Calculated properties

formula; space group; case; method; remark; surface energy σ [J/m2]
ZnCo2O4; Fd-3m; (311) surface, no spin; r2SCAN+U; may be polar; 2.2
(210)-oriented Fe₁₃Pt₃ surface; Pm3̄m; -; r²SCAN; -; 2.4
(0001)-oriented Ni₄Be₃Si surface; R3̄m; no spin; r²SCAN; -; 2.4
(107)-oriented Ca₂Pd₄As₃ surface; I4̄m2; -; r²SCAN; -; 0.9
Sr2IrO4; I4/mmm; (001) surface; r²SCAN; -; 0.8
(110)-oriented inverse spinel NiFe₂O₄ surface; Imma; -; r2SCAN+U; -; 1.5
(012̄)-oriented ZnSnGeAsP surface; P1; -; r²SCAN; may be polar; 0.6
GaThSbO6; P312; (10-11) surface; r²SCAN; may be polar; 1.3
(100)-oriented Tm₂In₃ surface; P4/m; -; r²SCAN; -; 1.0
(001)-oriented Ni₂B surface; Pnma; no spin; r²SCAN; -; 2.3
(011̄2)-oriented TlFeMo₂O₈ surface; P3̄; -; r2SCAN+U; -; 0.3
BaGe7P12; R-3; (11-20) surface; r2SCAN+rVV10; -; 0.9
(111)-oriented Sr₅Hg₂ surface; C2/c; -; PBEsol; -; 0.5
Ti2NbAl; Cmcm; (010) surface; r²SCAN; -; 2.2
TcCo2In4; P4/mmm; (100) surface; r²SCAN; -; 1.2
(112)-oriented CaLaMgTaO₆ surface; P2₁; -; r²SCAN; -; 1.3
(101)-oriented CuPdO₂ surface; Pmna; -; r²SCAN; -; 1.4
(001)-oriented NiGaCrO₄ surface; P4₁22; -; r2SCAN+U; -; 1.7
(100)-oriented BaLaCuTe₃ surface; Pnma; -; r2SCAN+rVV10; perhaps lowered by a distortion; 0.6
(111̄)-oriented TlV₃O₉ surface; C2/c; -; r²SCAN; -; 0.6
In2PbSe; I-42d; (100) surface; r2SCAN+rVV10; perhaps lowered by a distortion; 0.5
(131)-oriented HfGaGe surface; Cmcm; -; r²SCAN; -; 1.4
ScPt2Si; Cmcm; (110) surface; r²SCAN; -; 1.8
(110)-oriented BaLaMgRuO₆ surface; Cm; -; r²SCAN; may be polar; 1.3